DFT results

The (001) surface of BiW₂Se₂S₂BrCl₂ (P1) was studied in DFT-r2SCAN, where its specific surface energy equals 0.02 J m⁻².
The (100) surface of ordered Sr₀.₅Ca₀.₅I₂ (P2/c) was studied in r2SCAN+rVV10, where its specific surface energy equals 0.30 J m⁻².